Crystal, Symmetry, Theory, Result
Sc4SbPTe2, P2/m, DFT-r2SCAN, resistivity times mean free path along worst axis 32.9 ×10⁻¹⁶ Ω m²
Cs8Ga11Cl, R-3c, DFT-r2SCAN, distance to the next valence band 0.00 eV
Zr6In2Al, P-62m, DFT-r2SCAN, nearest neighbours (Zr–Al) 2.79 Å; nearest neighbours (Zr–In) 3.00 Å
CoF2, Pnma, r2SCAN+U, mean Bader basin volume (Co) 9.4 Å³; mean Bader basin volume (F) 13.3 Å³